compound  space group  theory  remark  E_f [eV/atom]
BaGaH5  P21  LDA  doubtful: this method may have relaxed the cell to another structure than the given one  -0.5
Al6ZrSn intermetallic  #38  GGA-PBEsol  -  -0.1
Ni3PdIn8 intermetallic  #221  MS-PBEl  -  -0.2
sodium lead iridium hydride (NaPbIrH6)  #156  LDA  -  -0.2
ScTiRh intermetallic  #129  PBEsol+SOC  doubtful: it includes the strain energy of another functional's geometry  -0.6
Cu2MgSiSeSTe2  #8  HSE  -  -0.6
SiSeS  #4  MACE-MPA-0+D3(BJ) (machine-learned potential)  -  -0.6
ordered CdSe0.5Te0.5  #122  LDA  -  -0.4
Zr2N2O  #12  GGA-PBEsol  -  -2.2
Ti2NbAu intermetallic  #123  TM  -  -0.2
MgTlO6I  #149  r²SCAN  -  -1.1
CdLaCuGa2 intermetallic  #119  HSE  doubtful: it includes the strain energy of another functional's geometry  -0.5
Al4Se3S2  #12  GGA-PBEsol  -  -0.8
Be2Cd2Se3S  Cm  GGA-PBEsol  -  -0.7
Ca2BiInS5  Cmc21  GGA-PBEsol  -  -1.2
InScGe2O7  #5  optB88-vdW  doubtful: it includes the strain energy of another functional's geometry  -2.2
Br4ICl3  #44  LDA  -  -0.5
titanium vanadium tungsten nitride (TiV2WN4)  #156  GGA-PBEsol  -  -1.2
VSn3S5Se3  #6  HSE  doubtful: it includes the strain energy of another functional's geometry  -0.5
PtAlPb intermetallic  #216  r²SCAN  -  -0.4
GaAlSTeSe  #1  PET-OMat-S (machine-learned potential)  -  -0.6
cesium strontium cadmium bromide (Cs2SrCdBr6)  #225  r²SCAN  -  -2.0
Ga4CN2O  #121  RPA@r2SCAN  -  -0.7
W2CuRh  Pmm2  GGA-PBEsol  -  0.1
Sc4Ga2CN  #164  PET-MAD-S 1.6 (machine-learned potential)  -  -1.0
BaSnF6 (barium hexafluorostannate)  #148  HSE  -  -3.2
yttrium scandium indium nitride (YScInN3)  #156  SG4  -  -1.1
In3PAs2  #139  TM  doubtful: it includes the strain energy of another functional's geometry  -0.1
RbNaZnS2  C2/c  PBEsol+D3(BJ)  doubtful: it includes the strain energy of another functional's geometry  -1.1
Ca2GaNbO6  I4/m  r²SCAN  -  -2.9
strontium lead oxide (SrPbO2)  #26  HSE  doubtful: it includes the strain energy of another functional's geometry  -1.9
MgCdZnTe3  Imm2  r²SCAN  -  -0.7